crystal  space group  case  theory  remark  result  measured
Ti<sub>2</sub>MoNbO<sub>8</sub>  No. 21  under biaxial strain of -4.5% in the (001) plane  r2SCAN meta-GGA  -  lattice constant a 5.246 Å; lattice constant b 9.351 Å; lattice constant c 5.787 Å; density 4.826 g/cm³; mean distance to the nearest neighbour 1.960 Å; shortest distance from Nb to its first shell of neighbours 1.949 Å  -
Ru<sub>2</sub>GeSi  No. 4  -  r2SCAN meta-GGA  -  lattice constant a 4.776 Å; lattice constant b 4.785 Å; lattice constant c 4.794 Å; density 9.181 g/cm³; mean distance to the nearest neighbour 2.413 Å; β of the conventional cell 90.99 °  -
C<sub>6</sub>H<sub>16</sub>Cu<sub>2</sub>N<sub>2</sub>O<sub>12</sub>  No. 2  pressure: 1 GPa  r2SCAN+D3(BJ)  doubtful: two programs disagree under rVV10  lattice constant a 6.603 Å; lattice constant c 7.731 Å; change in volume -5.018 %  -
HfV8Mo2W  P3m1  at 5 GPa  r2SCAN meta-GGA  -  lattice constant a 4.973 Å; lattice constant c 8.008 Å; density 9.313 g/cm³; mean distance to the nearest neighbour 2.586 Å; shortest distance from V to its first shell of neighbours 2.434 Å; longest distance from V to its first shell of neighbours 2.929 Å  -
CdCu<sub>2</sub>GeTe<sub>4</sub>  No. 82  under biaxial strain of -4.5% in the (001) plane  r2SCAN meta-GGA  -  lattice constant a 5.849 Å; lattice constant c 12.91 Å; density 6.183 g/cm³; mean distance to the nearest neighbour 2.587 Å; shortest distance from Te to its first shell of neighbours 2.548 Å; longest distance from Te to its first shell of neighbours 2.781 Å  unstrained CdCu2GeTe4 (stannite, I-42m): density 6.12 g/cm³ (300 K, X-ray)
AlGa<sub>2</sub>BP<sub>3</sub>Sb  No. 156  under biaxial strain of +1.5% in the (0001) plane  r2SCAN meta-GGA  -  lattice constant a 3.865 Å; lattice constant c 12.70 Å; density 3.963 g/cm³; mean distance to the nearest neighbour 2.332 Å; shortest distance from Sb to its first shell of neighbours 2.299 Å; longest distance from Sb to its first shell of neighbours 2.523 Å  -
Al<sub>4</sub>InBAs<sub>6</sub>  No. 156  -  r2SCAN meta-GGA  -  lattice constant a 3.974 Å; lattice constant c 19.58 Å; density 4.237 g/cm³; mean distance to the nearest neighbour 2.381 Å  -
W<sub>4</sub>S<sub>3</sub>Se<sub>5</sub>  No. 6  under biaxial strain of -0.8% in the (001) plane  r2SCAN+D3(BJ)  -  lattice constant a 5.581 Å; lattice constant b 3.223 Å; lattice constant c 12.87 Å; density 8.796 g/cm³; mean distance to the nearest neighbour 2.453 Å; shortest distance from Se to its first shell of neighbours 2.517 Å  -